Relaxed structures from a DFT study of the etch step CCl4(g) → CCl3 (on 2 Ti) + Cl (on 1 Ti), where the CCl3 is held only through its Cl, with no bond from its C to the surface (CCl4 breaking its C-Cl bond) on bare TiC(100)

They can include metastable forms and reference structures, such as a clean host or a free molecule. Learned potentials proposed many of the starting structures, and made any amorphous part.

A slab (C53Cl4Ti52), relaxed in r2SCAN+rVV10 with the first 52 atoms held:
109
Lattice="11.0156 0 0 0 11.0156 0 0 0 25" pbc="T T F"
C 0 0 6
Ti 2.118 0.424 6
C 4.237 0.847 6
Ti 6.355 1.271 6
C 8.473 1.695 6
Ti 10.592 2.118 6
C 1.695 2.542 6
Ti 3.813 2.966 6
C 5.931 3.389 6
Ti 8.05 3.813 6
C 10.168 4.237 6
Ti 1.271 4.66 6
C 3.389 5.084 6
Ti 5.508 5.508 6
C 7.626 5.931 6
Ti 9.745 6.355 6
C 0.847 6.779 6
Ti 2.966 7.203 6
C 5.084 7.626 6
Ti 7.203 8.05 6
C 9.321 8.473 6
Ti 0.424 8.897 6
C 2.542 9.321 6
Ti 4.66 9.745 6
C 6.779 10.168 6
Ti 8.897 10.592 6
Ti 0 0 8.16
C 2.118 0.424 8.16
Ti 4.237 0.847 8.16
C 6.355 1.271 8.16
Ti 8.473 1.695 8.16
C 10.592 2.118 8.16
Ti 1.695 2.542 8.16
C 3.813 2.966 8.16
Ti 5.931 3.389 8.16
C 8.05 3.813 8.16
Ti 10.168 4.237 8.16
C 1.271 4.66 8.16
Ti 3.389 5.084 8.16
C 5.508 5.508 8.16
Ti 7.626 5.931 8.16
C 9.745 6.355 8.16
Ti 0.847 6.779 8.16
C 2.966 7.203 8.16
Ti 5.084 7.626 8.16
C 7.203 8.05 8.16
Ti 9.321 8.473 8.16
C 0.424 8.897 8.16
Ti 2.542 9.321 8.16
C 4.66 9.745 8.16
Ti 6.779 10.168 8.16
C 8.897 10.592 8.16
C 0.001 0 10.321
Ti 2.116 0.423 10.299
C 4.237 0.847 10.322
Ti 6.355 1.269 10.298
C 8.473 1.696 10.318
Ti 10.593 2.118 10.299
C 1.694 2.541 10.321
Ti 3.813 2.965 10.298
C 5.931 3.389 10.32
Ti 8.05 3.814 10.297
C 10.168 4.238 10.321
Ti 1.271 4.661 10.298
C 3.39 5.084 10.32
Ti 5.507 5.507 10.297
C 7.627 5.931 10.321
Ti 9.743 6.359 10.3
C 0.847 6.778 10.321
Ti 2.967 7.203 10.297
C 5.083 7.627 10.32
Ti 7.205 8.052 10.302
C 9.322 8.471 10.317
Ti 0.421 8.898 10.302
C 2.543 9.322 10.32
Ti 4.661 9.745 10.299
C 6.777 10.168 10.32
Ti 8.899 10.586 10.304
Ti 4.236 0.847 12.401
Ti 8.473 1.697 12.391
Ti 1.695 2.542 12.4
Ti 5.931 3.388 12.399
Ti 10.168 4.236 12.401
Ti 3.39 5.084 12.399
Ti 7.621 5.929 12.397
Ti 0.853 6.779 12.397
Ti 5.086 7.627 12.399
Ti 9.321 8.472 12.424
Ti 2.541 9.32 12.399
Ti 6.783 10.169 12.409
Ti 11.011 11.014 12.409
C 2.118 0.425 12.507
C 6.354 1.274 12.505
C 10.59 2.121 12.505
C 3.812 2.966 12.502
C 8.048 3.813 12.5
C 1.272 4.66 12.5
C 5.507 5.507 12.503
C 9.745 6.351 12.517
C 2.966 7.201 12.502
C 7.194 8.046 12.491
C 0.434 8.897 12.493
C 4.66 9.746 12.509
C 8.896 10.596 12.477
Cl 9.362 8.27 15.155
Cl 7.434 10.432 15.56
Cl 10.297 11.011 15.564
C 9.046 9.825 16.002
Cl 9.105 9.535 17.741

A slab (C53Cl4Ti52), relaxed in r2SCAN+rVV10 with the first 52 atoms held:
109
Lattice="11.0156 0 0 0 11.0156 0 0 0 25" pbc="T T F"
C 0 0 6
Ti 2.118 0.424 6
C 4.237 0.847 6
Ti 6.355 1.271 6
C 8.473 1.695 6
Ti 10.592 2.118 6
C 1.695 2.542 6
Ti 3.813 2.966 6
C 5.931 3.389 6
Ti 8.05 3.813 6
C 10.168 4.237 6
Ti 1.271 4.66 6
C 3.389 5.084 6
Ti 5.508 5.508 6
C 7.626 5.931 6
Ti 9.745 6.355 6
C 0.847 6.779 6
Ti 2.966 7.203 6
C 5.084 7.626 6
Ti 7.203 8.05 6
C 9.321 8.473 6
Ti 0.424 8.897 6
C 2.542 9.321 6
Ti 4.66 9.745 6
C 6.779 10.168 6
Ti 8.897 10.592 6
Ti 0 0 8.16
C 2.118 0.424 8.16
Ti 4.237 0.847 8.16
C 6.355 1.271 8.16
Ti 8.473 1.695 8.16
C 10.592 2.118 8.16
Ti 1.695 2.542 8.16
C 3.813 2.966 8.16
Ti 5.931 3.389 8.16
C 8.05 3.813 8.16
Ti 10.168 4.237 8.16
C 1.271 4.66 8.16
Ti 3.389 5.084 8.16
C 5.508 5.508 8.16
Ti 7.626 5.931 8.16
C 9.745 6.355 8.16
Ti 0.847 6.779 8.16
C 2.966 7.203 8.16
Ti 5.084 7.626 8.16
C 7.203 8.05 8.16
Ti 9.321 8.473 8.16
C 0.424 8.897 8.16
Ti 2.542 9.321 8.16
C 4.66 9.745 8.16
Ti 6.779 10.168 8.16
C 8.897 10.592 8.16
C 0 0 10.32
Ti 2.115 0.423 10.3
C 4.236 0.848 10.32
Ti 6.354 1.272 10.296
C 8.473 1.696 10.319
Ti 10.593 2.115 10.3
C 1.694 2.541 10.321
Ti 3.813 2.965 10.298
C 5.931 3.39 10.32
Ti 8.05 3.813 10.298
C 10.168 4.237 10.32
Ti 1.271 4.661 10.298
C 3.39 5.084 10.319
Ti 5.508 5.508 10.298
C 7.627 5.933 10.321
Ti 9.744 6.358 10.3
C 0.848 6.778 10.319
Ti 2.967 7.202 10.296
C 5.085 7.626 10.32
Ti 7.206 8.051 10.3
C 9.321 8.473 10.321
Ti 0.421 8.899 10.303
C 2.543 9.321 10.319
Ti 4.66 9.745 10.297
C 6.778 10.168 10.319
Ti 8.9 10.59 10.303
Ti 4.235 0.847 12.399
Ti 8.47 1.695 12.395
Ti 1.695 2.543 12.4
Ti 5.931 3.39 12.399
Ti 10.168 4.237 12.399
Ti 3.39 5.084 12.399
Ti 7.627 5.931 12.399
Ti 0.851 6.778 12.395
Ti 5.085 7.627 12.399
Ti 9.324 8.477 12.421
Ti 2.544 9.317 12.395
Ti 6.777 10.172 12.395
Ti 11.012 11.011 12.421
C 2.12 0.424 12.506
C 6.353 1.273 12.502
C 10.59 2.121 12.506
C 3.812 2.966 12.502
C 8.048 3.814 12.502
C 1.273 4.659 12.501
C 5.508 5.507 12.502
C 9.746 6.353 12.506
C 2.968 7.201 12.502
C 7.2 8.051 12.507
C 0.434 8.889 12.488
C 4.66 9.745 12.501
C 8.886 10.6 12.486
Cl 9.298 8.536 15.265
Cl 11.013 10.98 15.261
C 10.166 9.752 16.261
Cl 0.346 8.917 17.255
Cl 8.987 10.579 17.282

A slab (C53Cl4Ti52), relaxed in r2SCAN+rVV10 with the first 52 atoms held:
109
Lattice="11.0156 0 0 0 11.0156 0 0 0 25" pbc="T T F"
C 0 0 6
Ti 2.118 0.424 6
C 4.237 0.847 6
Ti 6.355 1.271 6
C 8.473 1.695 6
Ti 10.592 2.118 6
C 1.695 2.542 6
Ti 3.813 2.966 6
C 5.931 3.389 6
Ti 8.05 3.813 6
C 10.168 4.237 6
Ti 1.271 4.66 6
C 3.389 5.084 6
Ti 5.508 5.508 6
C 7.626 5.931 6
Ti 9.745 6.355 6
C 0.847 6.779 6
Ti 2.966 7.203 6
C 5.084 7.626 6
Ti 7.203 8.05 6
C 9.321 8.473 6
Ti 0.424 8.897 6
C 2.542 9.321 6
Ti 4.66 9.745 6
C 6.779 10.168 6
Ti 8.897 10.592 6
Ti 0 0 8.16
C 2.118 0.424 8.16
Ti 4.237 0.847 8.16
C 6.355 1.271 8.16
Ti 8.473 1.695 8.16
C 10.592 2.118 8.16
Ti 1.695 2.542 8.16
C 3.813 2.966 8.16
Ti 5.931 3.389 8.16
C 8.05 3.813 8.16
Ti 10.168 4.237 8.16
C 1.271 4.66 8.16
Ti 3.389 5.084 8.16
C 5.508 5.508 8.16
Ti 7.626 5.931 8.16
C 9.745 6.355 8.16
Ti 0.847 6.779 8.16
C 2.966 7.203 8.16
Ti 5.084 7.626 8.16
C 7.203 8.05 8.16
Ti 9.321 8.473 8.16
C 0.424 8.897 8.16
Ti 2.542 9.321 8.16
C 4.66 9.745 8.16
Ti 6.779 10.168 8.16
C 8.897 10.592 8.16
C 0.001 0.001 10.319
Ti 2.113 0.423 10.3
C 4.236 0.847 10.322
Ti 6.355 1.271 10.297
C 8.473 1.696 10.319
Ti 10.592 2.116 10.301
C 1.694 2.541 10.322
Ti 3.813 2.965 10.298
C 5.932 3.389 10.32
Ti 8.051 3.813 10.298
C 10.168 4.238 10.32
Ti 1.27 4.662 10.297
C 3.39 5.084 10.32
Ti 5.508 5.508 10.297
C 7.627 5.932 10.322
Ti 9.743 6.359 10.3
C 0.847 6.777 10.318
Ti 2.968 7.202 10.295
C 5.084 7.626 10.319
Ti 7.206 8.05 10.301
C 9.321 8.473 10.319
Ti 0.42 8.9 10.303
C 2.544 9.322 10.319
Ti 4.66 9.745 10.297
C 6.778 10.168 10.319
Ti 8.903 10.589 10.303
Ti 4.236 0.848 12.401
Ti 8.473 1.695 12.395
Ti 1.695 2.545 12.399
Ti 5.931 3.389 12.4
Ti 10.169 4.236 12.399
Ti 3.39 5.084 12.399
Ti 7.624 5.932 12.399
Ti 0.851 6.779 12.393
Ti 5.086 7.626 12.398
Ti 9.321 8.476 12.425
Ti 2.543 9.316 12.394
Ti 6.777 10.17 12.395
Ti 11.014 11.014 12.427
C 2.121 0.424 12.515
C 6.355 1.272 12.505
C 10.59 2.125 12.499
C 3.813 2.966 12.503
C 8.048 3.814 12.501
C 1.273 4.659 12.502
C 5.508 5.507 12.503
C 9.745 6.354 12.515
C 2.967 7.202 12.5
C 7.197 8.05 12.499
C 0.436 8.888 12.479
C 4.661 9.744 12.503
C 8.893 10.595 12.486
Cl 9.481 8.449 15.234
Cl 0.093 10.901 15.215
Cl 8.259 0.013 15.839
C 9.723 10.058 15.994
Cl 10.112 9.813 17.695

A slab (C53Cl4Ti52), relaxed in r2SCAN+rVV10 with the first 52 atoms held:
109
Lattice="11.0156 0 0 0 11.0156 0 0 0 25" pbc="T T F"
C 0 0 6
Ti 2.118 0.424 6
C 4.237 0.847 6
Ti 6.355 1.271 6
C 8.473 1.695 6
Ti 10.592 2.118 6
C 1.695 2.542 6
Ti 3.813 2.966 6
C 5.931 3.389 6
Ti 8.05 3.813 6
C 10.168 4.237 6
Ti 1.271 4.66 6
C 3.389 5.084 6
Ti 5.508 5.508 6
C 7.626 5.931 6
Ti 9.745 6.355 6
C 0.847 6.779 6
Ti 2.966 7.203 6
C 5.084 7.626 6
Ti 7.203 8.05 6
C 9.321 8.473 6
Ti 0.424 8.897 6
C 2.542 9.321 6
Ti 4.66 9.745 6
C 6.779 10.168 6
Ti 8.897 10.592 6
Ti 0 0 8.16
C 2.118 0.424 8.16
Ti 4.237 0.847 8.16
C 6.355 1.271 8.16
Ti 8.473 1.695 8.16
C 10.592 2.118 8.16
Ti 1.695 2.542 8.16
C 3.813 2.966 8.16
Ti 5.931 3.389 8.16
C 8.05 3.813 8.16
Ti 10.168 4.237 8.16
C 1.271 4.66 8.16
Ti 3.389 5.084 8.16
C 5.508 5.508 8.16
Ti 7.626 5.931 8.16
C 9.745 6.355 8.16
Ti 0.847 6.779 8.16
C 2.966 7.203 8.16
Ti 5.084 7.626 8.16
C 7.203 8.05 8.16
Ti 9.321 8.473 8.16
C 0.424 8.897 8.16
Ti 2.542 9.321 8.16
C 4.66 9.745 8.16
Ti 6.779 10.168 8.16
C 8.897 10.592 8.16
C 0.002 0 10.32
Ti 2.106 0.42 10.307
C 4.237 0.846 10.318
Ti 6.354 1.264 10.3
C 8.472 1.702 10.309
Ti 10.596 2.11 10.301
C 1.694 2.534 10.314
Ti 3.811 2.966 10.297
C 5.931 3.39 10.314
Ti 8.053 3.815 10.297
C 10.171 4.242 10.322
Ti 1.265 4.683 10.319
C 3.386 5.086 10.322
Ti 5.51 5.509 10.296
C 7.627 5.932 10.315
Ti 9.763 6.37 10.329
C 0.845 6.778 10.306
Ti 2.946 7.2 10.317
C 5.089 7.628 10.311
Ti 7.212 8.058 10.316
C 9.324 8.474 10.318
Ti 0.414 8.88 10.336
C 2.539 9.318 10.323
Ti 4.668 9.746 10.304
C 6.777 10.166 10.316
Ti 8.9 10.575 10.317
Ti 4.232 0.85 12.401
Ti 8.475 1.698 12.384
Ti 1.69 2.546 12.398
Ti 5.932 3.388 12.397
Ti 10.167 4.231 12.407
Ti 3.397 5.08 12.408
Ti 7.629 5.933 12.401
Ti 5.083 7.623 12.392
Ti 2.549 9.321 12.406
C 8.894 10.639 12.405
C 2.124 0.422 12.503
C 6.349 1.282 12.488
C 10.589 2.125 12.494
C 3.816 2.964 12.492
C 8.047 3.814 12.49
C 1.278 4.617 12.468
C 5.506 5.501 12.491
C 9.724 6.347 12.499
C 3.009 7.211 12.463
C 7.193 8.03 12.474
Ti 9.307 8.476 12.538
C 0.436 8.903 12.477
C 4.662 9.75 12.497
Ti 6.78 10.179 12.472
Ti 11.003 11.006 12.467
Ti 0.858 6.779 12.646
C 9.057 9.159 14.741
Cl 1.088 6.66 14.937
Cl 7.41 10.057 15.019
Cl 10.341 10.425 15.173
Cl 9.096 7.91 15.977
